Computed values

the MoF<sub>2</sub> + Cl⁻ channel of DEA to gaseous MoF<sub>2</sub>Cl was studied in B2GP-PLYP-D3(BJ)//ωB97X-D3(BJ) (remark: not checked against measurements), where its 0 K thermochemical threshold energy equals 0.65 eV.
the gas-phase dissociative electron attachment e⁻ + GeH3(tBu) → GeH3⁻ + tBu was studied in CCSD(T)//ωB97X-D3(BJ) (remark: not checked against measurements), where its 0 K thermochemical threshold energy equals 1.43 eV.
the gas-phase dissociative ionization e⁻ + SiF3(Me-amd) → SiF3⁺ + Me-amd + 2 e⁻ (Me-amd: N,N'-dimethylacetamidinato) was studied in B2GP-PLYP-D3(BJ)//ωB97X-D3(BJ) (remark: not checked against measurements), where its 0 K thermochemical threshold energy equals 13.88 eV.
Within CCSD(T)//ωB97X-D3(BJ), the SeO<sub>2</sub> + Br⁻ channel of DEA to gaseous SeO<sub>2</sub>Br (remark: not checked against measurements) is found to have a 0 K thermochemical threshold energy of -3.24 eV.
the gas-phase ion-pair formation e⁻ + IrO2I2 → IrO2I⁺ + I⁻ + e⁻ was studied in B2GP-PLYP-D3(BJ)//ωB97X-D3(BJ) (remark: not checked against measurements; spin-contaminated), where its 0 K thermochemical threshold energy equals 6.91 eV.
Within PBE0-D3(BJ)//ωB97X-D3(BJ), electron-induced heterolytic cleavage of gas-phase YI into the Y cation and the I anion (remark: not checked against measurements; a ground state's spin is unsure) is found to have a 0 K thermochemical threshold energy of 6.88 eV.
the gas-phase ion-pair formation e⁻ + TiCl2(NMe2)2 → TiCl(NMe2)2⁺ + Cl⁻ + e⁻ was studied in ωB97M-V//ωB97X-D3(BJ) (remark: not checked against measurements), where its 0 K thermochemical threshold energy equals 7.46 eV.
dissociative electron attachment to gas-phase TiCl<sub>3</sub>(NCO) producing TiCl<sub>3</sub>⁻ and NCO was studied in B2GP-PLYP-D3(BJ)//ωB97X-D3(BJ) (remark: not checked against measurements), where its 0 K thermochemical threshold energy equals 2.31 eV.